First-principles data

Ba2SnWO6 (R-3) | HSE06 with spin-orbit coupling where it matters, at 300 K | HSE06 hole DOS mass: 0.88 m_e